Simulation summary

## Hf4NbCN4 (space group Cm), neutral N vacancy (site 4 of 4), 30-atom cell
HSE results
N(E) within ~0.4 eV of E$_{F}$: 0.274 states/eV per atom